First-principles data

At the DFT (PBEsol) level, VW2N3 (R32) shows an electronic density of states near the Fermi level (within about 0.2 eV) of 0.547 states/eV per atom.